We ran DFT-r2SCAN on InN (space group Pbam, orthorhombic) and found that its density is 6.73 g/cm³, its energy above competing phases is 30 meV/atom and its cohesive energy is 3.66 eV/atom. In experiments on InN (wurtzite, P63mc), the density is 6.78 g/cm³ and the cohesive energy is 3.99 eV per atom.
We ran DFT-r2SCAN on AlSbO₃ (space group R3̄, rhombohedral) and found that its shear modulus is 27 GPa and its Young's modulus is 65 GPa.
When VB₃ (space group R3̄m, rhombohedral) is calculated with DFT-r2SCAN, the net magnetic moment is 0.00 μB/atom.
We ran DFT-r2SCAN on RhPtAgO₄ (space group Imma, orthorhombic) and found that its net magnetic moment is 0.00 μB/atom.
When KSbP2S6 (space group P21) is calculated with DFT-r2SCAN, the net magnetic moment is 0.00 μB/atom.
We ran DFT-r2SCAN on La3ThSi8 (space group P6/mmm) and found that its formation energy is -0.66 eV/atom.
We ran G0W0 with spin-orbit coupling on Ga2SbP (space group I-42d) and found that its calculated band gap is 1.54 eV.
We ran r²SCAN+rVV10 on the (001) surface of TcF₄ (space group I4/mmm, tetragonal) and found that its surface energy is 0.30 J/m2.
We ran r²SCAN+rVV10 on the (2-11) surface of C10H17 (space group P-1) and found that its surface energy is 0.11 J/m2.
When SnCdYSbO₇ (space group Imma, orthorhombic) (wavelength: 248, thickness: 2000, diameter: 50, bias: 3, gap: G0W0, bands: semilocal) is calculated with G₀W₀@r²SCAN, with r²SCAN's spin-orbit correction, the calculated band gap in the photodiode is 4.28 eV.
When ZnBe2Se2S (space group Imm2) is calculated with DFT-r2SCAN, the formation energy is -0.97 eV/atom.
We ran r²SCAN+rVV10 on TlKTe (space group Pnma, orthorhombic) and found that its volume is 36.9 Å³/atom.
We ran AMSET without the carriers' screening of phonons (r²SCAN's bands fitted to HSE06's, with spin-orbit coupling) on ordered GaSb₀.₈P₀.₂ (space group I4̄, tetragonal) (temperature: 900, bands: hse06, carriers: holes, doping: 19) and found that its Seebeck coefficient with 10¹⁹ holes per cm³ at 900 K by AMSET is 392 μV/K, its peak power factor with holes at 900 K by AMSET is 62.2 μW/(cm K²), its peak power factor with holes at 900 K by AMSET along the best axis is 62.3 μW/(cm K²), its ratio of the best axis's peak power factor with holes at 900 K by AMSET to the worst axis's at that doping is 1.0 and its peak figure of merit with holes at 900 K for an assumed lattice is 2.06.
We ran DFT-r2SCAN on MoTe (space group P63/m) and found that its formation energy is -0.28 eV/atom.
We ran DFT-r2SCAN on the (110) surface of TaVMn2 (space group Fm-3m) (no spin) and found that its surface energy is 3.33 J/m2.
When Al₄Si₃O₁₂ (space group I4̄3d, cubic) is calculated with DFT-HSE06, the volume is 22.1 Å³/atom.
When the (101) surface of Na2ZnSn4Ge (space group I-42d) is calculated with DFT-r2SCAN (remark: perhaps lowered by a distortion), the surface energy is 0.60 J/m2.
We ran DFT-r2SCAN on SnIrMn (space group Cmcm, orthorhombic) and found that its net magnetic moment is 0.00 μB/atom.
We ran r²SCAN+rVV10 on the (111) surface of SnPo (space group Fm3̄m, cubic) and found that its surface energy is 0.40 J/m2.
When the (210) surface of CoSbTe (space group P2₁3, cubic) (spin polarisation off) is calculated with DFT-r2SCAN, the surface energy is 1.05 J/m2.
We ran DFT-r2SCAN on Cu2SeS (space group P4/nmm) and found that its net magnetic moment is 0.00 μB/atom.
When the (202̄1) surface of MoP (space group P6̄m2, hexagonal) is calculated with DFT-r2SCAN, the surface energy is 2.26 J/m2.
When CuAu2TaTeSe3 (space group Cm) is calculated with DFT-r2SCAN, the volume is 26.9 Å³/atom.
We ran Boltzmann equation in r²SCAN on AlAsO₄ (space group Cmmm, orthorhombic) (temperature: 300, grain: 20) and found that its mean lattice thermal conductivity at 300 K by the Boltzmann equation in r2SCAN is 48.95 W/(m K), its lattice thermal conductivity in its worst direction at 300 K by the Boltzmann equation in r2SCAN is 25.67 W/(m K), its ratio of the best direction's lattice thermal conductivity to the worst's at 300 K by the Boltzmann equation in r2SCAN is 2.69, its mean width of the phonons, as a share of their frequency, at 300 K by the Boltzmann equation in r2SCAN is 0.78 %, its share of the lattice thermal conductivity that is tunnelling between modes at 300 K by the Boltzmann equation in r2SCAN is 0.70 % and its mean lattice thermal conductivity in r2SCAN at 300 K in grains of 20 nm is 14.4 W/(m K).